Computed values

[LDA] ScMnFe3Co intermetallic [No. 160] (remark: doubtful: it includes the strain energy of another functional's geometry): alloy formation enthalpy from the F-43m parent compounds ScMnFe4 and ScMnCo4 = -20.77 meV per atom